DFT results

intermediate structure of the gas-phase ligand exchange VCl4 + Al(N(CH3)2)3 ⟶ V(N(CH3)2)Cl3 + Al(N(CH3)2)2Cl, doublet, with both the old and the new bonds, off the path
functional: ωB97X-D3(BJ)
length of the V–Cl bond that is cleaved in the reaction: 2.56 Å
MBO of the V–Cl bond that breaks in the reaction: 0.51
length of the Al–N bond that is cleaved in the reaction: 2.02 Å
MBO of the Al–N bond that breaks in the reaction: 0.49
separation of the vanadium and nitrogen atoms between which the reaction forms a bond: 1.94 Å
Mayer bond index of the V-N bond that the reaction creates: 0.83